Relaxed structures from a DFT study of these cases:
- HfCl4 adsorbed on a full inhibitor layer of butanethiol (bound by BuSH → C4H9S* + ½ H2; 5.7 per nm²) on Ru(0001), with a quarter layer of O in hcp hollows (2×2)
- the reaction HfCl4 → HfCl3* + Cl* at a full inhibitor layer of butanethiol (bound by BuSH → C4H9S* + ½ H2; 5.7 per nm²) on Ru(0001), with a quarter layer of O in hcp hollows (2×2)
- the reaction [C4H9S]* + HfCl4 → Cl* + [C4H9S]HfCl3 at a full inhibitor layer of butanethiol (bound by BuSH → C4H9S* + ½ H2; 5.7 per nm²) on Ru(0001), with a quarter layer of O in hcp hollows (2×2)
- HfCl4 adsorbed on a full inhibitor layer of butanethiol (bound by BuSH → C4H9S* + ½ H2; 5.7 per nm²), less one molecule per cell, on Ru(0001), with a quarter layer of O in hcp hollows (2×2)
- the reaction HfCl4 → HfCl3* + Cl* at a full inhibitor layer of butanethiol (bound by BuSH → C4H9S* + ½ H2; 5.7 per nm²), less one molecule per cell, on Ru(0001), with a quarter layer of O in hcp hollows (2×2)
- the reaction [C4H9S]* + HfCl4 → Cl* + [C4H9S]HfCl3* at a full inhibitor layer of butanethiol (bound by BuSH → C4H9S* + ½ H2; 5.7 per nm²), less one molecule per cell, on Ru(0001), with a quarter layer of O in hcp hollows (2×2)

They can include metastable forms and reference structures, such as a clean host or a free molecule. Learned potentials proposed many of the starting structures, and made any amorphous part.

A slab (C36H81O7Ru112S9), relaxed in r2SCAN+rVV10 with the first 56 atoms held:
245
Lattice="14.2712 0 0 -7.1356 12.3592 0 0 0 27.5" pbc="T T F"
Ru 4.077 0.589 6
Ru 11.213 0.589 6
Ru -0.51 1.471 6
Ru 6.626 1.471 6
Ru 2.039 2.354 6
Ru 9.174 2.354 6
Ru 4.587 3.237 6
Ru 11.723 3.237 6
Ru 0 4.12 6
Ru 7.136 4.12 6
Ru 2.548 5.003 6
Ru 9.684 5.003 6
Ru -2.039 5.885 6
Ru 5.097 5.885 6
Ru 0.51 6.768 6
Ru 7.645 6.768 6
Ru -4.078 7.651 6
Ru 3.058 7.651 6
Ru -1.529 8.534 6
Ru 5.607 8.534 6
Ru 1.019 9.417 6
Ru 8.155 9.417 6
Ru -3.568 10.299 6
Ru 3.568 10.299 6
Ru -1.019 11.182 6
Ru 6.116 11.182 6
Ru -5.606 12.065 6
Ru 1.529 12.065 6
Ru 5.606 0.294 8.126
Ru 12.742 0.294 8.126
Ru 1.019 1.177 8.126
Ru 8.155 1.177 8.126
Ru 3.568 2.06 8.126
Ru 10.703 2.06 8.126
Ru -1.019 2.943 8.126
Ru 6.116 2.943 8.126
Ru 1.529 3.826 8.126
Ru 8.665 3.826 8.126
Ru 4.078 4.708 8.126
Ru 11.213 4.708 8.126
Ru -0.51 5.591 8.126
Ru 6.626 5.591 8.126
Ru 2.039 6.474 8.126
Ru 9.174 6.474 8.126
Ru -2.549 7.357 8.126
Ru 4.587 7.357 8.126
Ru 0 8.239 8.126
Ru 7.136 8.239 8.126
Ru -4.587 9.122 8.126
Ru 2.548 9.122 8.126
Ru -2.039 10.005 8.126
Ru 5.097 10.005 8.126
Ru 0.51 10.888 8.126
Ru 7.645 10.888 8.126
Ru -4.077 11.771 8.126
Ru 3.058 11.771 8.126
Ru 4.088 0.583 10.23
Ru 11.237 0.604 10.232
Ru 9.156 2.342 10.235
Ru 11.753 3.224 10.243
Ru -0.016 4.107 10.25
Ru 9.662 5.017 10.235
Ru -2.013 5.91 10.227
Ru 5.11 5.878 10.231
Ru 0.499 6.794 10.234
Ru -4.074 7.632 10.236
Ru 3.062 7.651 10.218
Ru -1.516 8.512 10.227
Ru 3.583 10.289 10.21
Ru -0.997 11.207 10.232
Ru 6.116 11.2 10.232
Ru 1.513 12.084 10.227
Ru -0.528 1.494 10.268
Ru 6.651 1.451 10.266
Ru 2.05 2.358 10.266
Ru 4.567 3.237 10.273
Ru 7.151 4.131 10.251
Ru 2.571 4.997 10.26
Ru 7.667 6.746 10.269
Ru 5.599 8.542 10.255
Ru 0.988 9.405 10.268
Ru 8.157 9.428 10.277
Ru -3.591 10.309 10.258
Ru -5.596 12.055 10.281
Ru 3.009 11.773 12.249
Ru 5.667 0.22 12.338
Ru 0.975 1.217 12.334
Ru 10.767 2.025 12.301
Ru 6.161 2.913 12.315
Ru 1.595 3.858 12.35
Ru 8.65 3.911 12.316
Ru 11.21 4.705 12.267
Ru -0.553 5.683 12.305
Ru 2.001 6.535 12.292
Ru -2.443 7.294 12.31
Ru 4.531 7.465 12.346
Ru 7.142 8.216 12.318
Ru 2.638 9.124 12.266
Ru 5.007 9.928 12.347
Ru -1.992 9.988 12.265
Ru 0.472 10.91 12.288
Ru 12.653 0.355 12.363
Ru 3.561 2.107 12.396
Ru 4.015 4.659 12.368
Ru 6.661 5.541 12.369
Ru 9.11 6.397 12.447
Ru -4.574 9.168 12.38
Ru 7.663 10.888 12.391
Ru -4.145 11.705 12.372
Ru 8.075 1.074 12.738
Ru -1.138 2.908 12.741
Ru -0.013 8.243 12.659
O 4.104 0.521 13.493
O 9.308 2.501 13.513
O 0.088 4.3 13.529
O 5.033 5.899 13.489
O -3.954 7.593 13.484
O 6.02 11.16 13.504
O 4.037 8.86 13.757
S 7.605 6.957 14.226
S -5.119 10.556 14.21
S 3.091 3.447 14.25
S -1.432 9.163 14.339
S 2.068 12.004 14.323
S -0.165 1.43 14.361
S 6.557 1.938 14.386
S 11.586 3.946 14.42
S 1.107 7.047 14.375
H 11.337 0.533 14.948
H -2.258 6.197 15.12
H 2.207 9.104 15.058
H 5.182 4.114 15.208
H 8.533 3.007 15.329
H -0.816 5.204 15.303
H 3.792 7.129 15.42
H 9.506 7.792 15.448
H 0.407 10.355 15.383
H -1.064 11.315 15.364
H 2.549 0.099 15.544
C 10.37 0.543 15.456
H 10.049 1.581 15.535
H 0.735 3.381 15.521
C -1.892 5.229 15.474
H -3.234 11.326 15.466
C 4.162 4.145 15.584
H 3.864 5.189 15.649
C 1.936 8.18 15.566
C -0.666 10.314 15.56
C -4.307 11.407 15.642
C 7.523 2.818 15.689
C 8.489 7.523 15.742
C 0.137 2.518 15.818
H 7.043 3.788 15.837
H 7.949 8.424 16.042
H -0.87 2.857 16.063
C 3.16 7.55 16.205
H 4.26 9.365 16.239
H 1.174 8.391 16.32
H 9.031 5.591 16.518
H 7.842 0.958 16.705
H 3.258 11.118 16.656
H 1.807 1.646 16.848
H 4.257 2.366 16.792
C 8.454 6.467 16.832
H 5.81 7.481 16.812
H 5.461 12.117 16.85
C 3.33 12.199 16.798
C 3.988 3.424 16.903
C -2.215 5.028 16.947
H 2.855 6.736 16.877
C 0.733 1.777 17
C 7.511 1.973 16.951
H 7.426 6.12 16.983
C 3.978 8.592 16.96
H -4.464 9.73 16.968
C -0.973 9.831 16.965
H -5.829 10.833 17.045
C -4.737 10.79 16.955
H 0.299 0.775 17.083
H 10.983 5.146 17.124
H -0.613 8.803 17.08
H -2.058 9.778 17.119
H 2.936 3.458 17.206
H 6.484 1.869 17.321
H -1.967 4.008 17.26
H 9.632 0.124 17.446
C 11.793 0.163 17.475
H 11.938 1.251 17.488
H -0.369 5.948 17.548
H -1.739 7.038 17.521
C 5.241 8.013 17.578
H 9.434 2.583 17.699
H 5.89 4.066 17.682
H 3.361 9.071 17.73
C -1.435 6.024 17.801
H 0.747 10.773 17.837
H -0.715 11.731 17.947
C 8.393 2.563 18.045
C 4.841 4.076 17.99
H 10.042 7.318 18.017
H 5.883 8.796 17.991
C -0.331 10.708 18.033
H -3.008 11.472 18.045
H 2.753 0.186 18.145
H 4.564 5.132 18.072
C 8.99 7.033 18.146
H 0.846 3.576 18.186
H 8.11 3.609 18.201
C -4.098 11.491 18.15
C 0.472 2.549 18.294
H -0.611 2.639 18.43
H 5.018 7.307 18.382
H 8.449 7.96 18.372
H 4.601 10.889 18.899
C 4.754 11.971 18.89
H 9.425 5.156 19.149
H 8.569 0.757 19.243
H 4.89 2.321 19.266
C 4.692 3.395 19.343
C -1.632 5.817 19.296
C 8.848 6.068 19.315
H 5.731 12.173 19.334
C 8.289 1.807 19.363
C -0.571 10.175 19.439
H 11.13 0.058 19.538
H 2.167 1.843 19.454
C 1.08 1.901 19.529
H 7.802 5.779 19.452
H -4.181 9.805 19.512
C -4.504 10.849 19.47
H -1.312 4.816 19.599
H -2.682 5.926 19.573
H -0.139 9.177 19.554
H -5.59 10.86 19.591
H 0.706 0.882 19.66
H 7.265 1.829 19.744
H 3.678 3.516 19.732
H -1.64 10.097 19.652
H -1.058 6.541 19.879
H 8.939 2.239 20.126
H 5.383 3.81 20.079
H 9.196 6.518 20.248
H -0.126 10.822 20.197
H -4.067 11.372 20.323
H 0.838 2.464 20.432

A slab (C36Cl4H81HfO7Ru112S9), relaxed in r2SCAN+rVV10 with the first 56 atoms held:
250
Lattice="14.2712 0 0 -7.1356 12.3592 0 0 0 30" pbc="T T F"
Ru 4.077 0.589 6
Ru 11.213 0.589 6
Ru -0.51 1.471 6
Ru 6.626 1.471 6
Ru 2.039 2.354 6
Ru 9.174 2.354 6
Ru 4.587 3.237 6
Ru 11.723 3.237 6
Ru 0 4.12 6
Ru 7.136 4.12 6
Ru 2.548 5.003 6
Ru 9.684 5.003 6
Ru -2.039 5.885 6
Ru 5.097 5.885 6
Ru 0.51 6.768 6
Ru 7.645 6.768 6
Ru -4.078 7.651 6
Ru 3.058 7.651 6
Ru -1.529 8.534 6
Ru 5.607 8.534 6
Ru 1.019 9.417 6
Ru 8.155 9.417 6
Ru -3.568 10.299 6
Ru 3.568 10.299 6
Ru -1.019 11.182 6
Ru 6.116 11.182 6
Ru -5.606 12.065 6
Ru 1.529 12.065 6
Ru 5.606 0.294 8.126
Ru 12.742 0.294 8.126
Ru 1.019 1.177 8.126
Ru 8.155 1.177 8.126
Ru 3.568 2.06 8.126
Ru 10.703 2.06 8.126
Ru -1.019 2.943 8.126
Ru 6.116 2.943 8.126
Ru 1.529 3.826 8.126
Ru 8.665 3.826 8.126
Ru 4.078 4.708 8.126
Ru 11.213 4.708 8.126
Ru -0.51 5.591 8.126
Ru 6.626 5.591 8.126
Ru 2.039 6.474 8.126
Ru 9.174 6.474 8.126
Ru -2.549 7.357 8.126
Ru 4.587 7.357 8.126
Ru 0 8.239 8.126
Ru 7.136 8.239 8.126
Ru -4.587 9.122 8.126
Ru 2.548 9.122 8.126
Ru -2.039 10.005 8.126
Ru 5.097 10.005 8.126
Ru 0.51 10.888 8.126
Ru 7.645 10.888 8.126
Ru -4.077 11.771 8.126
Ru 3.058 11.771 8.126
Ru 4.085 0.581 10.234
Ru 11.218 0.612 10.235
Ru 9.167 2.345 10.244
Ru 11.739 3.23 10.245
Ru -0.017 4.117 10.245
Ru 9.681 5.011 10.238
Ru -2.016 5.897 10.239
Ru 5.105 5.875 10.225
Ru 7.645 6.74 10.234
Ru -4.074 7.643 10.231
Ru -1.512 8.53 10.24
Ru 1.006 9.418 10.243
Ru 3.583 10.285 10.239
Ru -1.012 11.206 10.24
Ru 6.109 11.187 10.222
Ru 1.511 12.096 10.245
Ru -0.527 1.491 10.27
Ru 6.655 1.456 10.258
Ru 2.041 2.344 10.274
Ru 4.564 3.239 10.254
Ru 7.148 4.124 10.266
Ru 2.561 4.978 10.259
Ru 0.491 6.788 10.27
Ru 3.08 7.649 10.253
Ru 5.589 8.546 10.278
Ru 8.148 9.433 10.253
Ru -3.585 10.312 10.251
Ru -5.597 12.04 10.288
Ru 5.662 0.241 12.332
Ru 12.676 0.317 12.334
Ru 0.981 1.166 12.336
Ru 10.792 2.057 12.316
Ru 6.146 2.916 12.297
Ru 8.688 3.908 12.338
Ru 4.024 4.624 12.347
Ru 11.207 4.735 12.31
Ru -0.562 5.668 12.35
Ru 9.158 6.45 12.299
Ru 2.036 6.491 12.302
Ru -2.509 7.353 12.3
Ru 7.169 8.192 12.273
Ru -4.558 9.074 12.297
Ru 2.593 9.133 12.304
Ru -2.027 9.974 12.315
Ru 0.428 11.006 12.317
Ru 3.026 11.801 12.279
Ru 3.565 2.079 12.379
Ru -1.088 2.843 12.445
Ru 1.586 3.823 12.37
Ru 6.728 5.566 12.38
Ru 4.566 7.414 12.395
Ru -0.059 8.145 12.42
Ru 5.024 9.947 12.375
Ru 7.707 10.832 12.392
Ru -4.136 11.695 12.418
Ru 8.08 1.136 12.76
O 0.983 9.5 13.402
O 4.118 0.538 13.524
O -0.065 4.17 13.466
O 5.086 5.806 13.468
O 6.078 11.152 13.502
O 9.349 2.498 13.562
O -3.825 7.72 13.84
S 3.042 3.546 14.198
S -5.167 10.626 14.217
S -0.35 1.488 14.252
S 0.841 6.783 14.259
Cl 7.523 6.922 14.31
S 4.213 8.807 14.265
S 1.997 12.005 14.315
S 6.566 2.111 14.422
S 10.688 5.019 14.581
S -2.011 9.676 14.67
H -0.508 11.475 15.036
H 11.035 2.75 15.21
H 6.842 4.357 15.19
H 8.368 3.5 15.315
H 1.763 8.77 15.294
H 6.393 8.994 15.283
H 3.424 5.565 15.419
H 10.996 0.659 15.475
C 7.3 3.418 15.511
H 0.108 3.44 15.606
H 4.744 4.403 15.624
C 3.66 4.524 15.647
C 1.101 7.98 15.642
C 5.388 9.206 15.648
H -6.613 11.938 15.564
C 9.958 0.451 15.747
H 1.35 2.185 15.744
C 11.248 3.694 15.704
Hf -3.055 7.512 15.718
C -1.134 10.893 15.713
C -5.6 11.574 15.733
H 2.232 0.056 15.786
C 0.275 2.37 15.755
H -1.946 3.81 15.79
H 0.106 8.396 15.797
H 5.292 10.286 15.794
H 9.442 1.392 15.945
H 4.813 0.312 15.967
H -0.475 10.309 16.358
Cl -1.31 6.107 16.556
H 5.052 7.339 16.646
H 3.19 10.891 16.638
C -2.029 11.795 16.554
H 2.681 7.126 16.808
H 8.083 9.804 16.77
H -2.935 11.263 16.834
C 3.042 4.03 16.935
H 1.966 4.216 16.918
Cl 9.189 7.2 16.932
C 1.612 7.32 16.905
C 5.028 8.409 16.887
H -4.504 10.184 16.947
C -5.497 10.635 16.916
C 2.715 11.84 16.914
H -0.291 0.738 17.037
C -0.367 1.827 17.02
H 12.839 2.06 17.02
H 3.176 2.944 17.008
C 6.989 3.12 16.968
H 5.952 2.777 17.064
H 9.662 3.21 17.086
C 10.54 3.862 17.053
H 10.149 4.878 17.106
H 1.121 6.36 17.069
H 1.66 11.606 17.096
H 4.003 8.648 17.188
H 7.608 2.284 17.314
H 6.725 0.422 17.575
H 6.558 5.144 17.571
Cl -2.437 8.822 17.731
H 8.223 4.707 17.752
H 6.985 8.391 17.763
C -1.31 12.214 17.832
C 7.213 4.322 17.883
H 11.534 0.268 17.999
H 1.913 9.154 18.001
H 4.742 4.509 18.135
H 3.552 5.78 18.072
C 1.329 8.232 18.1
H 0.275 8.525 18.064
C 5.974 8.685 18.05
C 10.483 0.021 18.191
H 4.507 1.529 18.243
H 1.384 2.177 18.199
H 0.232 3.49 18.246
H -1.903 4.064 18.161
C 3.67 4.698 18.152
H 6.003 9.764 18.247
C 0.315 2.398 18.264
C 11.374 3.64 18.309
C -5.773 11.311 18.252
H 7.439 11.574 18.313
H -5.221 12.257 18.304
H -0.975 11.309 18.352
H 9.99 0.962 18.464
H 11.503 2.572 18.487
C 4.936 0.667 18.761
H 4.107 0.055 19.127
H 5.535 6.864 19.141
H 3.755 10.457 19.105
C 6.985 3.972 19.347
C 5.578 7.942 19.318
C 3.252 11.396 19.348
H 10.64 5.366 19.385
C 1.61 7.568 19.44
H 8.348 9.475 19.397
H -4.326 10.197 19.417
C -5.392 10.428 19.434
H 5.965 3.63 19.533
C 3.09 4.218 19.475
C 10.736 4.287 19.531
H 2.02 4.423 19.537
H 2.643 7.226 19.519
H -0.16 0.781 19.64
H 5.486 1.039 19.628
C -0.213 1.87 19.593
H 3.233 3.142 19.604
H 0.96 6.7 19.575
H 2.209 11.161 19.578
H 7.651 3.161 19.656
H 9.738 3.887 19.72
H 4.598 8.26 19.679
H -1.248 2.162 19.766
H 7.181 4.828 19.996
H 6.301 8.117 20.117
H 3.573 4.721 20.315
H 1.422 8.255 20.267
H 3.714 11.798 20.252
H 0.382 2.264 20.42
H 11.337 4.121 20.428
H -5.629 10.914 20.383

A slab (C32ClH72O7Ru112S8), relaxed in r2SCAN+rVV10 with the first 56 atoms held:
232
Lattice="14.2712 0 0 -7.1356 12.3592 0 0 0 30" pbc="T T F"
Ru 4.077 0.589 6
Ru 11.213 0.589 6
Ru -0.51 1.471 6
Ru 6.626 1.471 6
Ru 2.039 2.354 6
Ru 9.174 2.354 6
Ru 4.587 3.237 6
Ru 11.723 3.237 6
Ru 0 4.12 6
Ru 7.136 4.12 6
Ru 2.548 5.003 6
Ru 9.684 5.003 6
Ru -2.039 5.885 6
Ru 5.097 5.885 6
Ru 0.51 6.768 6
Ru 7.645 6.768 6
Ru -4.078 7.651 6
Ru 3.058 7.651 6
Ru -1.529 8.534 6
Ru 5.607 8.534 6
Ru 1.019 9.417 6
Ru 8.155 9.417 6
Ru -3.568 10.299 6
Ru 3.568 10.299 6
Ru -1.019 11.182 6
Ru 6.116 11.182 6
Ru -5.606 12.065 6
Ru 1.529 12.065 6
Ru 5.606 0.294 8.126
Ru 12.742 0.294 8.126
Ru 1.019 1.177 8.126
Ru 8.155 1.177 8.126
Ru 3.568 2.06 8.126
Ru 10.703 2.06 8.126
Ru -1.019 2.943 8.126
Ru 6.116 2.943 8.126
Ru 1.529 3.826 8.126
Ru 8.665 3.826 8.126
Ru 4.078 4.708 8.126
Ru 11.213 4.708 8.126
Ru -0.51 5.591 8.126
Ru 6.626 5.591 8.126
Ru 2.039 6.474 8.126
Ru 9.174 6.474 8.126
Ru -2.549 7.357 8.126
Ru 4.587 7.357 8.126
Ru 0 8.239 8.126
Ru 7.136 8.239 8.126
Ru -4.587 9.122 8.126
Ru 2.548 9.122 8.126
Ru -2.039 10.005 8.126
Ru 5.097 10.005 8.126
Ru 0.51 10.888 8.126
Ru 7.645 10.888 8.126
Ru -4.077 11.771 8.126
Ru 3.058 11.771 8.126
Ru 4.082 0.592 10.234
Ru 9.169 2.344 10.236
Ru 4.568 3.244 10.249
Ru -0.015 4.112 10.245
Ru 7.144 4.132 10.246
Ru 5.107 5.877 10.228
Ru -4.076 7.637 10.231
Ru -1.521 8.519 10.246
Ru 1.01 9.428 10.236
Ru 8.163 9.414 10.248
Ru -1.003 11.217 10.242
Ru 6.114 11.185 10.236
Ru -5.58 12.044 10.243
Ru 11.218 0.602 10.251
Ru -0.536 1.485 10.252
Ru 6.655 1.452 10.251
Ru 2.045 2.359 10.262
Ru 11.738 3.228 10.253
Ru 2.561 4.989 10.278
Ru 9.68 5.016 10.253
Ru -2.024 5.888 10.253
Ru 7.658 6.74 10.252
Ru 0.481 6.781 10.256
Ru 3.066 7.655 10.269
Ru 5.576 8.538 10.277
Ru -3.599 10.313 10.269
Ru 3.579 10.283 10.252
Ru 1.51 12.096 10.256
Ru 5.684 0.232 12.347
Ru 0.992 1.152 12.283
Ru 10.791 2.07 12.322
Ru 6.154 2.905 12.289
Ru 8.669 3.9 12.305
Ru 11.226 4.715 12.345
Ru 2.027 6.49 12.313
Ru -2.471 7.361 12.319
Ru 7.144 8.205 12.285
Ru 2.569 9.148 12.34
Ru -2.021 10.006 12.251
Ru 7.659 10.857 12.287
Ru 0.423 10.99 12.341
Ru 3.015 11.807 12.306
Ru 12.669 0.322 12.36
Ru 3.576 2.08 12.353
Ru -1.075 2.842 12.435
Ru 1.612 3.816 12.378
Ru 4.037 4.622 12.357
Ru 6.722 5.554 12.359
Ru -0.544 5.674 12.384
Ru 9.122 6.405 12.382
Ru 4.558 7.408 12.395
Ru -0.066 8.196 12.396
Ru -4.63 9.216 12.368
Ru 5.012 9.93 12.37
Ru -4.132 11.707 12.424
Ru 8.093 1.13 12.79
O -4.021 7.673 13.447
O 4.123 0.574 13.516
O -0.029 4.119 13.469
O 5.107 5.816 13.473
O 0.96 9.515 13.492
O 6.106 11.1 13.491
O 9.356 2.551 13.566
S -0.284 1.39 14.176
S 3.041 3.611 14.244
S 0.524 6.782 14.177
S 4.138 8.774 14.254
S -4.838 10.539 14.314
S 6.56 2.106 14.424
Cl 7.609 6.986 14.393
S 2.073 12.084 14.406
S 11.107 5.175 14.614
H -2.789 9.387 14.905
H 8.35 3.596 15.162
H 6.761 4.347 15.182
H 3.353 5.789 15.249
H 6.324 9.255 15.171
H 11.158 0.84 15.306
H -0.674 8.476 15.399
H 1.614 1.84 15.536
H 12.092 3.145 15.476
C 7.309 3.441 15.451
H -1.03 4.484 15.453
C -3.516 9.977 15.475
C 10.119 0.756 15.637
H 9.682 1.756 15.633
C 3.491 4.772 15.622
C 5.318 9.279 15.592
C -2.063 4.212 15.696
C -0.05 7.641 15.718
C 0.551 1.792 15.776
H 4.561 4.605 15.773
H 5.065 10.321 15.809
H -3.031 10.876 15.868
H 1.703 8.832 16.018
H 0.211 2.776 16.097
H -4.743 8.328 16.051
H -0.672 6.897 16.226
H -6.631 12.082 16.344
H 5.397 7.344 16.505
C -4.202 9.143 16.544
C 1.11 8.099 16.575
H 1.648 4.806 16.71
C 0.254 0.696 16.783
H 1.769 7.25 16.789
C 5.171 8.376 16.796
C 7.186 3.163 16.938
C 2.687 4.493 16.873
C 10.002 0.093 16.999
H 13.45 0.669 16.997
H -4.953 9.764 17.048
H 3.379 11.482 16.983
H 2.659 3.418 17.079
H -2.521 7.924 17.063
H 4.133 8.392 17.147
H 7.771 2.275 17.206
H 6.145 2.937 17.2
C -2.387 4.518 17.152
H 1.812 12.235 17.211
H -2.446 5.603 17.294
H 10.889 4.128 17.395
H 8.689 4.625 17.402
H 7.058 5.241 17.462
C -3.252 8.554 17.577
H 7.136 8.771 17.567
C 7.674 4.374 17.73
H 0.011 9.594 17.662
H 3.446 6.27 17.834
H 2.11 0.86 17.853
H 11.616 1.213 17.872
H -1.267 2.861 17.946
H -0.376 4.366 17.896
C 0.614 8.707 17.886
C 6.101 8.81 17.926
C 1.038 0.894 18.078
C 10.579 0.959 18.113
H 10.037 1.912 18.143
C -1.361 3.938 18.118
C 3.272 5.219 18.084
H 9.716 6.914 18.121
H -2.687 9.352 18.072
H 5.9 9.859 18.173
H 4.26 4.798 18.305
H 2.44 9.783 18.341
H -0.058 7.999 18.386
H 0.839 1.896 18.476
C -4.01 7.726 18.608
C 1.758 9.077 18.82
H -6.23 11.198 18.754
H 6.158 6.898 18.947
H 1.41 5.609 19.122
H 2.336 8.191 19.097
H -4.739 8.341 19.143
C -6.443 12.204 19.125
C 7.649 4.158 19.236
C 5.948 7.946 19.17
C 2.372 5.123 19.307
H -3.339 7.284 19.347
H 6.765 12.241 19.378
C 10.52 0.282 19.475
H 8.283 3.313 19.521
H 3.956 11.709 19.473
H 6.637 3.94 19.587
H 2.169 4.081 19.566
C -1.716 4.192 19.576
H 4.928 8.003 19.562
H 9.491 0.034 19.745
H 1.394 9.539 19.739
H 11.583 3.757 19.82
H 8.008 5.038 19.772
H -1.774 5.263 19.784
H 6.629 8.261 19.963
H -5.875 12.35 20.044
H 2.825 5.602 20.178
H 10.928 0.923 20.26
H -0.975 3.76 20.253
